Computed values

[HSE03] Y₃Cu₂In₃ (P6̄2m, No. 189), (101̄0) facet, film thickness 6.5 Å: computed bandgap energy = 0.00 eV
[r²SCAN+D3(BJ)] Mo₂ReSe₆ (Cm, No. 8), nanosheet, thickness 1 layer: computed bandgap energy = 0.00 eV